| formula | symmetry | functional | volume per atom [Å³ per atom] |
|---|---|---|---|
| WMo3 | Fm-3m | PET-OMat-S (machine-learned potential) | 15.9 |
| monoclinic Co6 Ir3 Rh1 Ru4 | Pm, #6 | DFT (PBEsol) | 12.5 |
| TaV3Pt12 | Fmm2 | r2SCAN meta-GGA | 14.9 |
| orthorhombic Cu1 Ga6 Pd5 | Cmmm, #65 | r2SCAN meta-GGA | 14.4 |